First-principles data

gaseous CF2, name: difluorocarbene by G0W0@ωB97X-D3(BJ)//ωB97X-D3(BJ) (remark: not checked against measurements) -> binding energy of occupied level 5, counted from the highest, with levels of like energy grouped 20.8 eV, binding energy of occupied level 6, counted from the highest, with levels of like energy grouped 23.9 eV, binding energy of occupied level 7, counted from the highest, with levels of like energy grouped 39.3 eV